Compound  Space group  System  lab value  Method  Remark  Static dielectric constant κ
Sc5InGaN7  R3m  -  -  DFT-PBEsol  -  46.8
scheelite-type zirconium orthosilicate  -  -  ZrSiO4 (tetragonal, I41/amd): static permittivity = 12  DFT (r2SCAN)  -  14.9
CsScS2  R-3m  -  -  DFT-PBEsol  -  15.4
Ag3Al2GaO6  C2/m  -  -  DFT (r2SCAN)  -  10.2
Rb2SCl6  Fm-3m  lattice fixed to that of Rb2SeCl6  -  DFT (r2SCAN)  -  8.1
BaSr3SbBr5  Imm2  under biaxial strain of -2.4% in the (010) plane, other dimensions fixed  -  DFT-PBEsol  doubtful  8.8
CuCNSe  P63mc  -  -  DFT (r2SCAN)  -  5.4
zinc cyanamide  I-4m2  -  -  DFT (LDA)  -  6.7